kravtsovite (PdAg2S), (110) surface plane / RPBE / CO adsorption energy using the revised PBE functional of Hammer, Hansen and Nørskov: -0.06 eV / COOH adsorption energy using the revised PBE functional of Hammer, Hansen and Nørskov: 0.52 eV / E_ads(CO) − E_ads(COOH) (RPBE): -0.58 eV
Fe4Ti2O9(100) slab (Cc, no. 9) / r2SCAN / surface energy: 1.18 J/m^2